Simulation summary

Within DFT-LDA, germanium carbide (R-3m) is found to have a calculated smallest direct gap of 1.794 eV.
Within r2SCAN meta-GGA, HfTi6N7 (I4/mmm) (-2% biaxial strain in the (001) plane) is found to have a volume of 9.6 Å³ per atom.